At the DFT-PBEsol level, the band of the Si-O stretch of OH bonded to Si (mixed with the motion of the slab's own bonds; the higher in wavenumber of 2 such; one mode per cell) at the reacting site before the step O-H* + O-HfCl3* → (O)2HfCl2* + HCl (earlier: HfCl4 binds at O-H and loses Cl as HCl) on amorphous SiO2 with 4.1 OH per nm² (1.5 nm² cell) (remark: one small patch, and a learned potential made the glass) shows a ⟨d⟩ of the stretching bonds of 1.598 Å.
According to r²SCAN+rVV10, the band of the Si-H stretch of SiH bonded to three Si (2 modes per cell) at the reacting site before the step Si-H* + HfI4 → Si-HfI3* + HI on (2×1)-reconstructed Si(100) surface with each dimer atom capped by a single H (1.2 nm² cell) has a ⟨d⟩ of the stretching bonds of 1.493 Å and a Cartesian IFC between the bonded atoms in the bond direction of 16.1 eV/Å².